DFT results

1. monoclinic IrPtNi₂Si₄ (Pm): DFT (PBE) (remark: doubtful: it includes the strain energy of another functional's geometry) formation enthalpy -0.6 eV/atom